First-principles data

r2SCAN+rVV10 run on Li-Zn-Ga compound LiZn₃Ga in #63 finished: elongation of the equilibrium morphology = 1.17, flatness of the equilibrium crystal shape = 1.045, dominant facet family's share of the equilibrium crystal shape (ECS) area = 21 %, ⟨γ⟩_Wulff = 0.99 J/m^2, energy of formation for a particle 5 nanometres in size = -0.013 eV per atom, equilibrium morphology sphericity = 0.96
r2SCANh run on In₃₁SnN₃₂ (indium tin nitride) in #221 finished: net magnetization = 0.00 μB per atom
r2SCAN, against HSE06's band edges run on barium tetratitanate (BaTi₄O₉) in #59, Bᵢ finished: deepest defect energy level (above the VBM or below the CBM, whichever is closer) = 0.46 eV
r2SCAN+rVV10 run on AgCd₃₂Be₇Te₄₀ (silver cadmium beryllium telluride) in #82 finished: compression modulus = 45 GPa
r2SCAN, averaged at 300 K, over all directions run on CsNbN₂ (cesium niobium nitride) in #227 finished: average hole effective mass = 0.57 mₑ
DFT-r2SCAN run on Sc-Ni-Ru compound Sc₆Ni₅Ru in #65, (100) surface plane, no spin finished: WF = 3.75 eV
r2SCAN+rVV10 run on thallium antimony telluride (TlSbTe₂) in #166 finished: elastic shear modulus = 22 GPa, Young's modulus = 54 GPa
the study of doping limits (r2SCAN, against HSE06's band edges) run on langasite-type BNGS finished: p-type doping limit relative to the valence band maximum = 1.88 eV
r2SCAN+rVV10 run on GaMg₂SbN₄(120) surface in #31 finished: γ_surf = 1.65 J/m^2
DFT-r2SCAN run on NaRbSe₂O₇ in #2 finished: cell volume per atom = 16.0 Å^3/atom
r2SCAN+rVV10 run on NbAl31Sb8As24 in R3m finished: calculated band-gap energy = 0.52 eV
DFT-r2SCAN run on Sc3SbTe2 in R-3m finished: elastic shear modulus = 40 GPa, Young's modulus = 100 GPa
DFT-r2SCAN run on Tb2Ti2O7 in Fd-3m (remark: 4f moments left out) finished: net magnetization = 0.00 μB per atom
DFT-r2SCAN run on ZnAlAsS in Pmm2 finished: formation enthalpy = -0.76 eV per atom
r2SCAN+U run on TiV₂O₄ (titanium vanadium oxide) in #12 finished: compression modulus = 157 GPa
DFT-r2SCAN run on Cu2HgSnTe2Se2 in C2, (100) surface finished: ionization potential = 4.88 eV